First-principles data

| crystal | system | functional | remark | result |
|---|---|---|---|---|
| O-deficient monoclinic Hf<sub>0.5</sub>Zr<sub>0.5</sub>O<sub>2</sub> (P21/c) with 1.56% of O sites vacant and uncompensated | epitaxially strained to the (111) plane of the polar phase at 0% biaxial strain, in its own lowest-energy orientation, single Hf<sub>16</sub>Zr<sub>16</sub>O<sub>63</sub> SQS | HSE06 on r2SCAN+rVV10 geometries | not checked against measurements; the monoclinic phase is strongly distorted | computed VBM–CBM gap (counting any defect levels) 2.4 eV |
| asymmetric 38.8° grain boundary (-8 -11 10)/(16 -5 -2) (Σ95) in fcc Cu | - | PBEsol + Landauer transport | the same calculation in r2SCAN missed its lab check; may not be converged | AR 0.205 fΩ m²; ⟨R⟩ for electrons impinging from the (-8 -11 10) grain 17.7 %; ⟨R⟩ for electrons impinging from the (16 -5 -2) grain 20.0 %; Landauer G/A 0.9176 ×10¹⁵ S/m² |
| amorphous In-Zn oxide (In:Zn = 1:1) | O atom (bonded to 1 In and 3 Zn; 3.68 Å from the defect) at interstitial H (charge -1; as a hydroxyl; nearest metals Zn at 2.0 Å, In at 2.4 Å, In at 2.7 Å, In at 2.7 Å and In at 3.0 Å) | LAK on r2SCAN geometries | such values missed their lab check; a learned potential made the glass; metals trap two of the electrons, and in HSE06 such forms are almost never as stable as charge +1 | oxygen-17 quadrupolar coupling C_Q 2.24 MHz |
| third transition state in the aqueous cleavage of the Si-P bond of SiH2(OH)-PH2 (a cluster model of phosphorus-doped silicon) by F⁻ | 3 further explicit waters, etchant at 1 mol/L, associative path; at this point: H transfer | B3LYP-D4/C-PCM | - | Si–P(leaving group) distance 4.001 angstrom; unsigned wavenumber of the imaginary mode 1065 cm^-1 |
| zincblende Si<sub>0.5</sub>Ge<sub>0.5</sub> | Se<sub>Si</sub>, an ordered alloy, charge +2, atom: Si with 4 Ge at 2.39 to 2.41 Å, 4.0 Å from the defect | r2SCAN ΔSCF | such values missed their lab check; one k-point can split like atoms by about 0.3 eV; the frozen core may make Si's shifts 10 to 20% too large | Si 2p core-level shift relative to the perfect crystal 0.55 eV; Si 2p initial-state CLS vs. defect-free bulk 0.55 eV; ΔE<sub>B</sub>(Si 2p) due to final-state effects (vs. the pristine host) 0.00 eV |
| TiHCpCl2 adsorbed on Al-terminated Al3Ti(110) | - | rev-vdW-DF2 | - | total net Bader charge summed over the adsorbate atoms -1.30 e; change in work function due to adsorption of one adsorbate per 1.4 nm² -0.19 eV; top harmonic vibrational frequency of the adsorbed species 3163 cm^-1 |
| gaseous FeH(CO)4⁻ | singlet, anion of: tetracarbonylhydridoiron | ωB97X-D3(BJ) | - | distance between Fe and H 1.528 angstrom; shortest Fe–C bond length (central atom to ligand) 1.760 angstrom; largest Fe–C separation between centre and ligand 1.768 angstrom; smallest C–Fe–C valence angle 98 deg; max. bond angle C-Fe-C 118 deg; smallest C–Fe–H bond angle 82 deg |
| Ruddlesden-Popper Sr<sub>2</sub>TiO<sub>4</sub> with Sr-site Ba substitution (x = 2/4 per formula unit) | lowest arrangement found, stress-free, space group Pmma, the ideal Ruddlesden-Popper cell's axes a ≤ b | PBEsol | not checked against measurements | cell length a 3.901 angstrom; length of lattice vector b 3.901 angstrom; unit-cell dimension c 12.686 angstrom; formula-unit volume 96.52 Å^3; ⟨B–X–B⟩ angle (B = octahedral cation, X = bridging anion) 179.1 deg |